## WCo$_2$Ni [I4/mmm]
PET-OMat-S (machine-learned potential) results
c$_{44}$: 154.2 GPa
Hill-averaged Poisson ratio: 0.303
longitudinal wave speed c$_L$ in a polycrystal: 5.627 km/s
speed of sound (shear waves, polycrystal): 2.990 km/s
θ$_D$ from elastic constants: 437.5 K

## K$_2$AgVCl$_6$ [P$\bar{3}$m1]
SevenNet-0 (machine-learned potential) results
average volume per atom: 28.3 Å³ per atom

## Al$_2$NP(010) surface [Cm], t$_{film}$ = 5.2 Å
r2SCAN results
computed minimum direct band gap: 1.382 eV

## Ga$_3$Bi(10$\bar{1}$0) surface [P6$_3$/mmc], t$_{film}$ = 11.4 Å
r2SCAN results
remark: doubtful
near-Fermi-level density of states (DOS, window half-width ≈ 0.2 eV): 0.274 states/eV per atom

## Pt2AuCu [P63/mmc]
PBEsol results
bulk modulus: 226 GPa

## thallium(I) triiodide(010) surface [Pnma], t$_{film}$ = 6.2 Å
r2SCAN results
ionization energy: 6.39 eV

## Pb$_2$Bi$_2$S$_3$Po$_2$ [P$\bar{3}$m1], neutral He interstitial (He$_{i}$), 36-atom cell, μ$_i$ = μ$_i$(pure element)
HSE06 results
remark: doubtful: it includes the strain energy of another functional's geometry
formation energy E$_f$: 0.41 eV

## Fe3N2 [Pnma], (001) surface, 16.5 Å film
SevenNet-l3i5 (machine-learned potential) results
surface energy: 1.34 J m⁻²

## KCN$_5$O$_2$ [Cc]
HSE06 results
average volume per atom: 14.7 Å³ per atom

## Ti3O4 [Fmmm]
PBEsol results
remark: doubtful: two programs disagree under PBEsol
imaginary part of the refractive index at 589 nm: 3.263
imaginary part of the refractive index at 193 nm: 0.946

## La2IrAu3Ga4 [P-4m2], neutral Au-on-Ga antisite (site 2 of 3), 30-atom cell
r2SCAN results
average outward relaxation of the first-neighbor shell around the defect: 0.139 Å
largest host-atom relaxation distance: 0.158 Å

## MgAs2 [Pna21]
PBEsol results
directionally averaged hole effective mass (harmonic mean): 0.799 m_0
Hill shear modulus: 16.34 GPa
VRH Young's modulus: 43.76 GPa
largest normal-mode wavenumber at the simulation cell's Brillouin-zone center: 308.4 cm-1
Hill-averaged Poisson ratio: 0.339
longitudinal wave speed c$_L$ in a polycrystal: 4.321 km/s